Calculated properties

According to PBEsol, BaCdAs2O7 (P-1) (-1.5% biaxial strain in the (001) plane) has a distance from arsenic to the furthest atom in its first coordination sphere of 1.798 Å and an out-of-plane strain normal to (001) of 1.468 %.
According to PBE, Au2AsPO8 (C2) (+1% biaxial strain in the (001) plane) has a distance from arsenic to the furthest atom in its first coordination sphere of 1.737 Å and an out-of-plane strain normal to (001) of -0.868 %.
At the PBEsol level, Mn$_{3}$WP$_{2}$As$_{2}$ (Pm, monoclinic) ((001) in-plane biaxial strain of +3.6%) shows a distance from arsenic to the furthest atom in its first coordination sphere of 2.868 Å and an out-of-plane strain normal to (001) of -2.935 %.
According to PBEsol, Ga2AlAs3 (Imm2) (-1.6% uniaxial strain along [010]) has a distance from arsenic to the furthest atom in its first coordination sphere of 2.464 Å and a strain averaged over the two transverse directions of 0.391 %.
At the r2SCAN level, TaNb2AsO10 (Pm) (-3% uniaxial strain along [010]) shows a distance from arsenic to the furthest atom in its first coordination sphere of 1.955 Å and a strain averaged over the two transverse directions of 0.905 %.
At the PBEsol level, InGaAs$_{2}$ (Cm, monoclinic) (-0.8% [010] uniaxial strain) shows a distance from arsenic to the furthest atom in its first coordination sphere of 2.636 Å and a strain averaged over the two transverse directions of 0.213 %.
According to PBEsol, ThCr2Si2-type BaPd$_{2}$As$_{2}$ ((001) in-plane biaxial strain of +3.6%) (remark: doubtful) has a distance from arsenic to the furthest atom in its first coordination sphere of 2.662 Å.
According to PBEsol, Tl$_{3}$AsSe$_{2}$S (Cm, monoclinic) ((001) in-plane biaxial strain of +2.25%) has a distance from arsenic to the furthest atom in its first coordination sphere of 2.427 Å and an out-of-plane strain normal to (001) of -2.277 %.